Computed values

At the r2SCAN+rVV10 level, Ir_6 on clean AlN(10-10) (lowest flat-lying form) (remark: the flat form isn't level) shows a d_min(Ir-Ir) in the cluster of 2.35 angstrom, a d_min to surface N of 1.99 angstrom, a total Bader charge of the cluster of -1.56 e, a cluster net spin magnetic moment from Hirshfeld analysis of 1.8 Bohr magnetons and an adhesion energy relative to the free cluster frozen in its supported geometry (positive = bound) of 11.65 eV.
At the HSE06-D3(BJ)//r2SCAN+rVV10 level, the reaction Hf(OCH3)4* → Hf vacancy + Hf(OCH3)4(g) at a top Hf atom (originally bonded to 4 O and 3 Cl) on Cl-terminated m-HfO2(-111) (9.2 Cl nm⁻²) (1.31 nm² cell) (remark: not checked against measurements; a state may be metastable; includes the strain of a crowded layer; may include a rearrangement of the surface) shows an etch product desorption energy of 3.72 eV.
At the r2SCAN level, 3C-SiC:P (F-43m, 0.926% of C sites, [P] = 4.5×10²⁰ cm⁻³) (periodic array of neutral dopants, at the undoped r2SCAN lattice, site symmetry -43m) (remark: not checked against measurements) shows a mean bond distance between the phosphorus atom and its first neighbours of 2.146 angstrom, an off-centre displacement of phosphorus of 0.00 angstrom and an average bond length of the replaced host atom before doping of 1.887 angstrom.
At the LDA level, wurtzite GaN with Sc on 33.3% of the cation sites ((0001) film at 0% biaxial strain, one quasi-random Ga32Sc16N48 cell) (remark: not checked against measurements) shows a static relative permittivity εr normal to c at constant strain of 10.95 and an ε∥(0) for E ∥ c at fixed strain of 13.53.